DFT results

| crystal | space group | system | functional | remark | specific surface energy [J/m2] |
|---|---|---|---|---|---|
| (001) Fe2GeO5 surface | Cmcm | 14.2 Å film | HSE06 hybrid DFT | doubtful: it includes the strain energy of another functional's geometry | 1.5 |
| (001) BaCa2Sn surface | Cmcm | 18.0 Å film | r2SCAN meta-GGA | - | 0.6 |
| (100) MoP2 surface | Cmc21 | 4.7 Å film | HISS | doubtful: it includes the strain energy of another functional's geometry | 2.7 |
| (11-20) Sc2SiSe surface | R-3m | 3.8 Å film | BEEF-vdW | doubtful: it includes the strain energy of another functional's geometry | 1.1 |
| Sc2Rh4ZnSn | R-3m | (10-10) surface, 5.1 Å film | DFT (PBEsol) | - | 2.0 |
| AuAgIn | I4mm | (110) surface, 10.1 Å film | r2SCAN meta-GGA | - | 0.5 |
| (110) Ag2Cu3Al8 surface | Cmmm | 13.7 Å film | r2SCAN meta-GGA | - | 1.1 |
| (010) YWN3 surface | C2/m | 7.1 Å film | r2SCAN+SOC | - | 1.4 |